## Zn solutes at the symmetric Σ11 (332)[1-10] tilt boundary in fcc Cu, substitutional solute on the Cu site, 0.83 atoms nm⁻²
r2SCAN meta-GGA results
shortest Zn-Cu contact: 2.52 Å
Bader charge on the zinc solute: 0.27 e
additional expansion perpendicular to the boundary plane vs. the clean boundary: 0.01 Å